DFT results

## rhombohedral In3GaO6 (space group R-3, rhombohedral), hydrogen interstitial
derived from HSE06, and from a hydrogen-like model (on r2SCAN's band mass), and from the study of a defect (r2SCAN, against HSE06's band edges) results
formation energy of H⁺ with the Fermi level at the H donor level: 1.26 eV

## Sr12Al14O33 (space group I-4), interstitial H
derived from HSE06, and from the study of a defect (r2SCAN, against HSE06's band edges) results
formation energy of H⁺ with the Fermi level at the H donor level: 0.05 eV

## orthorhombic CsNaTiO3 (space group Cmcm, orthorhombic), hydrogen interstitial
derived from HSE06, and from the study of a defect (r2SCAN, against HSE06's band edges) results
formation energy of H⁺ with the Fermi level at the H donor level: 2.40 eV

## orthorhombic CaTiO3 (space group Pnma, orthorhombic), hydrogen interstitial
derived from HSE06, and from a hydrogen-like model (on r2SCAN's band mass), and from the study of a defect (r2SCAN, against HSE06's band edges) results
formation energy of H⁺ with the Fermi level at the H donor level: 2.19 eV

## monoclinic Ba2Y2O5 (space group C2/m, monoclinic), hydrogen interstitial
derived from HSE06, and from the study of a defect (r2SCAN, against HSE06's band edges) results
formation energy of H⁺ with the Fermi level at the H donor level: 1.33 eV